Computed values

Crystal & System & Theory & Remark & Result \\
\hline
an isolated pair of neutral Tc and Pd atoms & lowest electronic state found, classical scattering by the repulsive part of the potential, by centre-of-mass energy & scalar-relativistic MP2 & not checked against measurements; less sure, as one determinant describes the pair poorly; far from CCSD(T), as second order isn't enough & momentum-transfer cross section (at 100 eV) 4.56 Å²; momentum-transfer cross section (at 300 eV) 3.05 Å²; momentum-transfer cross section (at 1000 eV) 1.80 Å²; momentum-transfer cross section (at 3000 eV) 0.982 Å² \\
two-atom system of uncharged Zr and Pb in free space & lowest electronic state obtained, classical binary collision, repulsive part of the potential only, energy in the centre-of-mass frame & scalar-relativistic ωB97M-V & not checked against measurements & momentum-transfer cross section (at 100 eV) 5.77 Å²; momentum-transfer cross section (at 300 eV) 3.65 Å²; momentum-transfer cross section (at 1000 eV) 2.08 Å²; momentum-transfer cross section (at 3000 eV) 1.15 Å² \\
two-atom system of uncharged Li and S in free space & lowest electronic state obtained, classical binary collision, repulsive part of the potential only, energy in the centre-of-mass frame & scalar-relativistic MP2 & not checked against measurements; less sure, as one determinant describes the pair poorly & momentum-transfer cross section (at 1000 eV) 0.248 Å²; momentum-transfer cross section (at 3000 eV) 0.0761 Å² \\
two-atom system of uncharged Xe and Os in free space & lowest electronic state obtained, classical binary collision, repulsive part of the potential only, energy in the centre-of-mass frame & scalar-relativistic CCSD(T) & not checked against measurements; less sure, as one determinant describes the pair poorly & momentum-transfer cross section (at 100 eV) 5.87 Å²; momentum-transfer cross section (at 300 eV) 3.85 Å²; momentum-transfer cross section (at 1000 eV) 2.22 Å²; momentum-transfer cross section (at 3000 eV) 1.24 Å² \\
two-atom system of uncharged Mo and Pb in free space & lowest electronic state obtained, classical binary collision, repulsive part of the potential only, energy in the centre-of-mass frame & scalar-relativistic PBE0 & not checked against measurements & momentum-transfer cross section (at 100 eV) 5.77 Å²; momentum-transfer cross section (at 300 eV) 3.66 Å²; momentum-transfer cross section (at 1000 eV) 2.09 Å²; momentum-transfer cross section (at 3000 eV) 1.17 Å² \\
two-atom system of uncharged Ge and Rb in free space & lowest electronic state obtained, classical binary collision, repulsive part of the potential only, energy in the centre-of-mass frame & scalar-relativistic CCSD(T) & not checked against measurements & momentum-transfer cross section (at 100 eV) 4.44 Å²; momentum-transfer cross section (at 300 eV) 2.64 Å²; momentum-transfer cross section (at 1000 eV) 1.42 Å²; momentum-transfer cross section (at 3000 eV) 0.748 Å² \\
two-atom system of uncharged Nb and Cs in free space & lowest electronic state obtained, classical binary collision, repulsive part of the potential only, energy in the centre-of-mass frame & scalar-relativistic r2SCAN & not checked against measurements & momentum-transfer cross section (at 100 eV) 5.80 Å²; momentum-transfer cross section (at 300 eV) 3.62 Å²; momentum-transfer cross section (at 1000 eV) 1.95 Å²; momentum-transfer cross section (at 3000 eV) 1.05 Å² \\
two-atom system of uncharged Ga and Te in free space & lowest electronic state obtained, classical binary collision, repulsive part of the potential only, energy in the centre-of-mass frame & scalar-relativistic ωB97M-V & not checked against measurements & momentum-transfer cross section (at 100 eV) 4.56 Å²; momentum-transfer cross section (at 300 eV) 2.92 Å²; momentum-transfer cross section (at 1000 eV) 1.64 Å²; momentum-transfer cross section (at 3000 eV) 0.858 Å² \\